Task: estimate the GGA-PBEsol result for SnPbYI7 (space group Cm).
Answer: hole mass (harmonic mean over directions) 1.733 m_e, shear modulus (Hill average) 7.87 GPa, Young's modulus (Hill average) 19.34 GPa, Poisson's ratio (Hill average) 0.229 and longitudinal speed of sound in a polycrystal 2.034 km/s

Q: What does r2SCAN+D4 give for Na₂TlBiBr₆ (space group No. 146)?
A: The hole mass (harmonic mean over directions) is 0.952 m_e.

Q: What does r²SCAN give for Li₂GaBTe₄ (space group No. 82)?
A: The hole mass (harmonic mean over directions) is 0.354 m_e.

Task: estimate the MVS result for In₂Ga₃P₄As (space group No. 44).
Answer: hole mass (harmonic mean over directions) 0.275 m_e